Calculated properties

compound & space group & case & functional & remark & result \\
\hline
bare iridium (111) substrate & - & band of the C-C stretch of CH bonded to two C and Co (mixed with the bend of CH bonded to two C and Co; the higher in wavenumber of 2 such; 2 modes per cell) at the reacting site after the step CoCp(CO)2 → Co(C5H5)(CO)* + CO*, 1.0 nm² per periodic cell & r²SCAN+rVV10 & the product may have lower forms & mean length of the bonds involved in the stretch 1.425 angstrom; bond-projected interatomic force constant in Cartesian coordinates 27.9 eV/Å²; fraction of the band's vibrational character from the assigned motion 78 % \\
bare Ru(0001) slab & - & surface Ru atom (bonded to 9 Ru, and to C of the adsorbate; level with the adsorbate-free surface's top heavy atom; one of 2 alike) beside intact adsorbed CoCp2, surface concentration Γ = 0.99 nm⁻² & PBEsol ΔSCF on r²SCAN+rVV10 geometries & its lab check passed, but had no case like this; may be in another magnetic state & Ru 3d5/2 core-level binding energy (CLBE, Fermi-level reference, aligned to one measured peak) 279.61 eV; Ru 3d5/2 binding energy shift relative to the substrate peak -0.39 eV \\
gaseous NHiPr & - & name: isopropylaminyl radical & binary-encounter-Bethe (BEB) theory on Hartree-Fock orbitals with an ωB97M-V threshold & not checked against measurements; its ionization threshold is unsure & total electron-impact ionization cross section Q_ion(12 eV) 0.153 Å² \\
(111) surface of SrF2 & - & ligand transfer F* + Sn(acac)2 → acac* + SnF(acac), which hands acac to a top Sr atom (originally bonded to 7 F), 1.29 nm² slab cell & r²SCAN+rVV10 & - & ZPVE correction to the adsorption energy before reaction 0 eV; difference in zero-point vibrational energy between the separated products and the separated reactants -0.01 eV \\
amorphous In-Ga-Zn oxide (In:Ga:Zn = 2:3:1) & - & O atom (bonded to 1 In, 1 Ga and 2 Zn; 3.75 Å from the defect) at interstitial H (charge -1; as H on metal; nearest metals Zn at 1.6 Å, Zn at 1.8 Å, In at 2.6 Å, Ga at 3.1 Å and Ga at 3.4 Å) & r²SCAN & such values missed their lab check; a learned potential made the glass; usually not the lowest form at this charge; includes a lasting rearrangement of the glass & C_Q (e²qQ/h) of ¹⁷O -2.99 MHz; asymmetry parameter η of the electric field gradient tensor 0.81 \\
SiO2(101) (α-cristobalite, 4.9 single silanols/nm²) & - & band of the torsion of OH bonded to Hf (one mode per cell) at the reacting site before the step Hf-O-H* + GaMe3 → Hf-O-GaMe2* + CH4 (earlier: HfCl4 binds at O-H and loses Cl as HCl, then H2O replaces the grafted group's Cl with OH, releasing HCl (three times)), 1.6 nm² per periodic cell & r²SCAN+rVV10 & not checked against measurements; less sure, as it couples to atoms that were held & infrared intensity I⊥ (per cell, field perpendicular to the surface plane) 24 km/mol \\
bare amorphous Al2O3 & - & recoil ejection of O from the surface, kick along the outward normal to the O atom, which has 2 O-Al bonds to the surface and is outermost, 1.11 nm² cell at 0 K, one trajectory after a recoil of 11.21 eV & r²SCAN molecular dynamics & a learned potential made the glass & atomic-sphere magnetic moment of the O at t = 56.4 fs 1.37 μ_B; atomic-sphere magnetic moment of the O at t = 71.29 fs 1.39 μ_B; atomic-sphere magnetic moment of the O at t = 89.53 fs 1.40 μ_B \\
diamond cubic Si & Fd-3m & Al on Si's site next to interstitial C, net spin 1 μB at charge 0 and 0 μB at charge -1, in a metastable form at charge 0 & r²SCAN + one-dimensional multiphonon theory with HSE06 coupling & from an extrapolated curve; other routes probably dominate; such values missed their lab check badly, and real capture can be far faster & direct non-radiative multiphonon capture cross-section for holes at 300 K, defect initially in charge state -1 7.7e-18 cm² \\